DFT (r2SCAN) gives LiLa2PdO6 [P21/c] a local magnetic moment on Pd of 0.27 μ_B.

r²SCAN+U predicts that MnAg3F8 [C222, #21] has a local magnetic moment on Mn of 2.52 μ_B.

DFT (r2SCAN) predicts that NpSi [Pnma] has a local magnetic moment on Np of 3.86 μ_B and a local magnetic moment on Si of -0.04 μ_B.

DFT (r2SCAN) predicts that V2EuK3O8 [P21/m, #11] has a local magnetic moment on Eu of 5.95 μ_B.

r²SCAN+rVV10 predicts that CeRbSe4 [P4/nbm, #125] has a local magnetic moment on Ce of 0.95 μ_B.

DFT (r2SCAN) predicts that NiCoFeMo [I-4m2, #119] has a local magnetic moment on Mo of -0.41 μ_B, a local magnetic moment on Fe of 2.59 μ_B, a local magnetic moment on Co of 1.16 μ_B and a local magnetic moment on Ni of -0.10 μ_B.

r²SCAN+rVV10 gives EuRaBr4 [C2/c, #15] a local magnetic moment on Eu of 6.91 μ_B.

r²SCAN+U predicts that Sr2CuRuO6 [I4/m] has a local magnetic moment on Cu of -0.67 μ_B and a local magnetic moment on Ru of 1.04 μ_B.

DFT (r2SCAN) predicts that Cu2PtIr [R-3m, #166] has a local magnetic moment on Ir of 0.30 μ_B and a local magnetic moment on Cu of 0.04 μ_B.

r²SCAN+rVV10 predicts that NaNpCl5 [C2/c] has a local magnetic moment on Np of 2.84 μ_B.

r²SCAN+U gives Mg30ZnVO32 [P4/mmm] a local magnetic moment on V of 2.23 μ_B.

DFT (r2SCAN) gives PuHg2F8 [C2, #5] a local magnetic moment on Pu of 3.50 μ_B.

DFT (r2SCAN) gives Ir12MnCr3 [P4/mmm, #123] a local magnetic moment on Mn of 3.43 μ_B.

DFT (r2SCAN) predicts that Co2FeTa2Ti5 [P4/mbm, #127] has a local magnetic moment on Ta of 0.03 μ_B, a local magnetic moment on Fe of 1.20 μ_B and a local magnetic moment on Co of 0.06 μ_B.

r²SCAN+rVV10 gives NpBe2RbCl8 [R-3, #148] a local magnetic moment on Np of 3.70 μ_B.

r²SCAN+rVV10 gives Rb2CmBr6 [P-3m1] a μCm of 6.54 μ_B and a local magnetic moment on Br of -0.11 μ_B.